DFT results

Formula & Space group & Functional & Result \\
\hline
Rh3AsP & I212121 & PET-MAD-S 1.6 (machine-learned potential) & isotropic shear modulus μ (Hill approximation) 35.41 GPa; Hill-averaged Young's modulus 100.1 GPa; frequency of the highest optical mode at Γ in the computed cell 406.1 cm^-1; Voigt-Reuss-Hill Poisson ratio ν$_{VRH}$ 0.413; polycrystalline longitudinal sound velocity 5.062 km/s; v$_t$ (polycrystal) 1.944 km/s \\
Mg6SeS5 & P-62m & r²SCAN & E$_{form}$ -1.62 eV/atom \\